We ran r²SCAN on TaNi6Zn [P4/mmm] and found that its total m_s (with SOC) is 0.55 μB per formula unit.
We ran r2SCAN+rVV10 on Hg2IrF6 [P4_2/mnm] and found that its total m_s (with SOC) is 0.83 μB per formula unit.
We ran r2SCAN+rVV10 on Zr5Bi4 [I4/m] and found that its total m_s (with SOC) is 2.47 μB per formula unit.
We ran r²SCAN on Ta4V9 [R-3m] and found that its total m_s (with SOC) is 0.95 μB per formula unit.
When Ba4SnP [P4/mmm] is calculated with r²SCAN, the total m_s (with SOC) is 0.96 μB per formula unit.
When Ti6FeSn2 [P-62m] is calculated with r²SCAN, the total m_s (with SOC) is 0.25 μB per formula unit.
We ran r²SCAN on Sr4RhBi [C2/c] and found that its total m_s (with SOC) is 0.19 μB per formula unit.
We ran r²SCAN on La2Ni3IrGe4 [P-4m2] and found that its total m_s (with SOC) is 0.48 μB per formula unit.
We ran r²SCAN on Sc4IrAl [F-43m] and found that its total m_s (with SOC) is 0.00 μB per formula unit.
We ran r²SCAN on NiPt2Cu4 [P1] and found that its total m_s (with SOC) is 0.51 μB per formula unit.
We ran r2SCAN+rVV10 on Y5In2Bi2 [Cmce] and found that its total m_s (with SOC) is 0.97 μB per formula unit.
When Ti3SnH2 [Ama2] is calculated with r²SCAN, the total m_s (with SOC) is 1.27 μB per formula unit.